DFT results

Compound & Space group & Case & Functional & Remark & Result \\
\hline
Ni$_5$Al$_3$ & #65 & Va$_{Ni}$ center, site of multiplicity 2 and symmetry mmm, with the a axis shorter than b & r2SCAN + dilute-defect thermodynamics with r2SCAN vibrations & this method missed its lab check on diffusion in compounds & log10 of the equilibrium defect site fraction (per lattice site) at 400 °C, on-stoichiometry -10.9; log10 c$_{eq}$ (per lattice site) at 400 °C, Al-rich by 0.2 at.% -10.5; log10 c$_{eq}$ (per lattice site) at 400 °C, Ni-rich by 0.2 at.% -11.4 \\
Re2Al & I4/mmm & interstitial Re, in an open site, not as a dumbbell, lowest such form found & RPBE + dilute-defect thermodynamics with r2SCAN vibrations & not checked against measurements & log10 of the equilibrium defect site fraction (per lattice site) at 400 °C, on-stoichiometry -54.7; log10 c$_{eq}$ (per lattice site) at 400 °C, Al-rich by 0.2 at.% -57.0; log10 c$_{eq}$ (per lattice site) at 400 °C, Re-rich by 0.2 at.% -52.4 \\
scandium trialuminide & #221 & Va$_{Al}$ center & PBEsol + dilute-defect thermodynamics with r2SCAN vibrations & the same calculation in r2SCAN missed its lab check on diffusion in compounds & log10 of the equilibrium defect site fraction (per lattice site) at 400 °C, on-stoichiometry -9.5; log10 c$_{eq}$ (per lattice site) at 400 °C, Al-rich by 0.2 at.% -11.8; log10 c$_{eq}$ (per lattice site) at 400 °C, Sc-rich by 0.2 at.% -7.4 \\
PdAl & #198 & Pd$_{Al}$ center & RPBE + dilute-defect thermodynamics with r2SCAN vibrations & not checked against measurements & log10 of the equilibrium defect site fraction (per lattice site) at 400 °C, on-stoichiometry -9.9; log10 c$_{eq}$ (per lattice site) at 400 °C, Al-rich by 0.2 at.% -17.1; log10 c$_{eq}$ (per lattice site) at 400 °C, Pd-rich by 0.2 at.% -2.7 \\
pentatungsten trisilicide & #140 & W$_{Si}$ center, site of multiplicity 8 and symmetry m.2m & RPBE + dilute-defect thermodynamics with r2SCAN vibrations & not checked against measurements & log10 of the equilibrium defect site fraction (per lattice site) at 400 °C, on-stoichiometry -4.0; log10 c$_{eq}$ (per lattice site) at 400 °C, Si-rich by 0.2 at.% -7.4; log10 c$_{eq}$ (per lattice site) at 400 °C, W-rich by 0.2 at.% -2.7 \\
ruthenium monosilicide & #221 & Si$_{i}$ center, Si-Si dumbbell on Si's site, oriented about ⟨02-1⟩ & r2SCAN + dilute-defect thermodynamics with r2SCAN vibrations & not checked against measurements & log10 of the equilibrium defect site fraction (per lattice site) at 400 °C, on-stoichiometry -43.9; log10 c$_{eq}$ (per lattice site) at 400 °C, Ru-rich by 0.2 at.% -44.3; log10 c$_{eq}$ (per lattice site) at 400 °C, Si-rich by 0.2 at.% -43.5 \\